Task: estimate the PBEsol + Kubo-Greenwood result for titanium atoms randomly occupying tungsten lattice sites in tungsten monocarbide (WC) (P-6m2, hexagonal) (11.8 per 100 lattice sites, or 24% of the W sites, atoms at rest, averaged over directions).
Answer: electrical resistivity in the T → 0 limit 98.7 μΩ·cm and residual resistivity per unit defect concentration 8.4 μΩ cm per % of sites

Q: What does r²SCAN + Kubo-Greenwood on PBEsol geometries give for Ru35Ti65 in amorphous form (melt-quenched, atoms at rest) (remark: this method missed its lab check on glasses; one sample is partly crystalline; a learned potential made the glass)?
A: The resistivity at 0 K is 157 μΩ·cm.